Simulation summary

Formula & Space group & System & Functional & Remark & Result & experiment \\
\hline
tetragonal Mo-Cu-Ni-Al compound Mo$_2$CuNiAl$_8$ & P4/mmm, no. 123 & - & WC & - & near-Fermi-level density of states (DOS, window half-width ≈ 0.4 eV) 0.195 states/eV per atom & - \\
rhombohedral Pb$_2$SSe & R-3m, no. 166 & neutral lithium interstitial defect (Li$_{i}$), 28-site supercell, all Δμ = 0 relative to the elemental phases & PET-OMat-S (machine-learned potential) & - & energy of formation -0.61 eV & - \\
GeC3Si12 & Pm & - & GFN1-xTB (tight binding) & - & bulk modulus B$_0$ 97 GPa & - \\
titanium dioxide-II(010) surface & Pbcn, no. 60 & t$_{film}$ = 8.4 Å & HSE06 & - & electron affinity (EA) 4.01 eV & TiO2 (rutile, P42/mnm): electron affinity = 4 eV \\
monoclinic hafnium titanium selenide Hf$_2$TiSe$_6$ & C2/m, no. 12 & neutral missing selenium atom (v$_{Se}$) (next to 1 Hf and 2 Ti), 27-atom simulation cell & rev-vdW-DF2 & - & near-Fermi-level density of states (DOS, window half-width ≈ 0.4 eV) 0.402 states/eV per atom & - \\
orthorhombic ruthenium diboride(100) surface & - & t$_{film}$ = 5.7 Å & r2SCAN+rVV10 & - & vacuum work function 5.12 eV & - \\
cubic cerium dialuminide & Fd-3m, no. 227 & - & PBEsol & - & maximum local spin moment 0.593 μB & ordered moment = 0.63 μB (for Ce, average ordered moment, modulated structure) \\
orthorhombic magnesium cadmium mercury sulfide MgCdHg$_3$S$_5$(100) surface & Imm2, no. 44 & t$_{film}$ = 4.1 Å & r2SCAN & - & mean nearest-neighbour distance 2.443 Å; slab thickness d between the centres of the outermost atoms 3.039 Å; shortest interatomic distance d$_{min}$ 2.378 Å & - \\
monoclinic Al-Cu compound Al$_2$Cu & P2/m, no. 10 & indium substitutional on aluminum (In$_{Al}$) (next to 8 Al and 4 Cu), 1/24 substitution & PBEsol & - & a 4.750 Å; unit-cell parameter b 2.785 Å; cell length c 6.551 Å; average bond length at the dopant site (12 nearest neighbors) 2.790 Å; per-atom volume change ΔV/V$_0$ 1.647 % & - \\
orthorhombic strontium palladium oxide Sr$_2$PdO$_3$(100) surface & Immm, no. 71 & t$_{film}$ = 3.6 Å & HSE06@PBE & - & calculated min. direct gap 1.860 eV & - \\
InAlGa2Sb4 & Pmm2 & - & PBE & doubtful & Debye temperature from elastic constants 228.0 K & - \\
trigonal ZrSeTe & P3m1, no. 156 & - & PBE+D3(BJ) & - & a 3.801 Å; cell length c 6.345 Å & - \\
SnSi7Ge8 & F-43m & - & MACE-MPA-0 (machine-learned potential) & - & ΔH$_f$ 0.05 eV atom⁻¹ & - \\
trigonal Ti$_3$GeO$_8$ & P3m1, no. 156 & - & PET-MAD-S 1.6 (machine-learned potential) & - & volume 23.3 Å^3/atom & - \\
trigonal Ga$_6$P$_2$AsSb$_3$ & P3m1, no. 156 & neutral gallium antisite on the phosphorus site (Ga$_{P}$) (site 1 of 2), 36-atom simulation cell & PBEsol & - & mean outward displacement of first-shell atoms from the defect site 0.024 Å; largest displacement magnitude among host-lattice atoms 0.070 Å & - \\
LiSbSe2 & R-3m & - & PBE+D4 & - & calculated maximum bandgap in the neighbourhood of the Fermi energy 0.558 eV; calculated gap between the highest occupied and lowest unoccupied levels 0.558 eV & - \\